We ran r2SCAN+rVV10 on MoCl5 adsorbate on hydroxylated monoclinic HfO2(-111) with surface densities of 2.3 nm⁻² terminal OH, 2.3 nm⁻² bridging OH and 2.3 nm⁻² H2O (undissociated, 0.76 molecules/nm²) (remark: partly dissociated, with a bond stretched by over 18%; a bond of the surface opens) and found that its shortest Cl_ads–Hf_surf bond distance is 2.73 angstrom, its shortest Mo_ads–O_surf bond distance is 1.74 angstrom, its min. d(H···Cl), H-bond with surface O-H as the donor is 2.16 angstrom and its largest change in Mo-Cl bond length on adsorption is 0.413 angstrom.